Calculated properties

DFT-r2SCAN run on hafnium germanate (HfGeO₄) [P4/nbm], V_O×, 48-atom cell finished: largest displacement magnitude among host-lattice atoms = 0.326 Å
HSE12 run on HfTlS₂F(010) slab [P2₁/m], 3.6 Å film finished: calculated minimum direct band gap = 3.324 eV
r2SCAN+SOC run on Bi₃Mg₄ [I4̄3d], Mg_Bi×, 28-atom cell finished: density of states N(E) averaged over approximately EF ± 0.4 eV = 0.299 states/eV per atom
MS-B86bl run on neptunium (Np) [P4/nmm], (100) facet, 9.1 Å film (remark: doubtful: it includes the strain energy of another functional's geometry) finished: surface energy γ = 2.12 J/m²